With Stillinger-Weber (force field), we obtain for Zn3HgS4 in P-43m a ΔE<sub>mix</sub> vs. F-43m HgS and F-43m ZnS of 9.134 meV/atom.